wurtzite aluminum arsenide (P63mc, no. 186); r2SCAN; stiffness coefficient c11 140 GPa; stiffness coefficient c12 51.2 GPa; stiffness coefficient c13 34.8 GPa; stiffness coefficient c33 161 GPa; stiffness coefficient c44 35.8 GPa
Pd4TiZr2As4 (Pm, no. 6); r2SCAN; stiffness coefficient c44 56.4 GPa; stiffness coefficient c55 51.6 GPa; stiffness coefficient c66 68.9 GPa; stiffness coefficient c15 0.0 GPa; stiffness coefficient c25 2.3 GPa; stiffness coefficient c35 5.8 GPa
C9H14CuF3O3S (P-1, no. 2); r²SCAN+rVV10; stiffness coefficient c44 6.9 GPa; stiffness coefficient c55 6.4 GPa; stiffness coefficient c66 6.5 GPa; stiffness coefficient c14 0.9 GPa; stiffness coefficient c15 1.0 GPa; stiffness coefficient c16 -0.8 GPa
FeGe (Pnma); r2SCAN; stiffness coefficient c11 201 GPa; stiffness coefficient c12 118 GPa; stiffness coefficient c13 66.9 GPa; stiffness coefficient c22 169 GPa; stiffness coefficient c23 101 GPa; stiffness coefficient c33 238 GPa
LaAu2Al2 (P4/nmm); r2SCAN; stiffness coefficient c11 167 GPa; stiffness coefficient c12 54.2 GPa; stiffness coefficient c13 85.1 GPa; stiffness coefficient c33 148 GPa; stiffness coefficient c44 50.0 GPa; stiffness coefficient c66 31.8 GPa
Mn2CaSr3O5S2 (I-4m2, no. 119); r2SCAN; stiffness coefficient c11 193 GPa; stiffness coefficient c12 72.0 GPa; stiffness coefficient c13 49.1 GPa; stiffness coefficient c33 136 GPa; stiffness coefficient c44 13.5 GPa; stiffness coefficient c66 67.5 GPa
C28H34CuN4O6 (P-1); r²SCAN+rVV10; stiffness coefficient c44 5.1 GPa; stiffness coefficient c55 5.6 GPa; stiffness coefficient c66 8.1 GPa; stiffness coefficient c14 1.5 GPa; stiffness coefficient c15 -0.3 GPa; stiffness coefficient c16 5.1 GPa
C2H8AgN2O4Re (P-1); r²SCAN+rVV10; stiffness coefficient c45 1.5 GPa; stiffness coefficient c46 1.9 GPa; stiffness coefficient c56 -1.0 GPa
La2Ir2Zn3 (C2/m); r2SCAN; stiffness coefficient c44 62.5 GPa; stiffness coefficient c55 44.4 GPa; stiffness coefficient c66 26.5 GPa; stiffness coefficient c15 0.3 GPa; stiffness coefficient c25 4.5 GPa; stiffness coefficient c35 16.4 GPa
Zr3Y (Pmmn, no. 59); r2SCAN; stiffness coefficient c44 38.7 GPa; stiffness coefficient c55 37.1 GPa; stiffness coefficient c66 37.1 GPa
Sn4AlMg3Ba2 (P-4m2, no. 115); r2SCAN; stiffness coefficient c11 61.2 GPa; stiffness coefficient c12 38.0 GPa; stiffness coefficient c13 25.3 GPa; stiffness coefficient c33 79.6 GPa; stiffness coefficient c44 29.3 GPa; stiffness coefficient c66 21.6 GPa
yttrium selenite (P-1, no. 2); r2SCAN; stiffness coefficient c24 -14.1 GPa; stiffness coefficient c25 -7.1 GPa; stiffness coefficient c26 -0.3 GPa; stiffness coefficient c34 3.5 GPa; stiffness coefficient c35 -11.9 GPa; stiffness coefficient c36 -6.8 GPa